crystal; symmetry; system; functional; remark; result
Ga1 In1 O4 Zn1; P2/m; defect pair of a lithium dopant on a zinc site and an oxygen monovacancy, no cation disorder, lowest-energy defect geometry at each charge; DD-r2SCAN; not checked against measurements; "lowest of the three principal elastic dipole components, charge -1, Fermi level pinned to the VBM (positive = lattice dilation) -5.6 eV; middle of the three eigenvalues of the elastic dipole P, charge state q = -1, Fermi level pinned at the VBM, P > 0 for expansion -5.4 eV; highest principal component of the elastic dipole tensor, P_max (charge state -1, Fermi level at the valence band maximum, positive for expansion of the host) -2.6 eV"
bare tungsten(110); -; "MoCl5 adsorbed on a full inhibitor layer of C6H6 (bound by C6H6 → C6H5* + ½ H2; 2.7 per nm²), less one molecule per cell,, in-plane cell area 1.48 nm²"; transition-state theory on rev-vdW-DF2//r2SCAN+rVV10; "not checked against measurements; its electronic state is in doubt; with estimated vibrations"; "activation energy of non-dissociative desorption at 400 °C (Arrhenius) 5.35 eV; log10[k_des,mol (s⁻¹)] at 250 °C -32.9; log10[k_des,mol (s⁻¹)] at 400 °C -21.4; log10[k_des,mol (s⁻¹)] at 550 °C -14.1"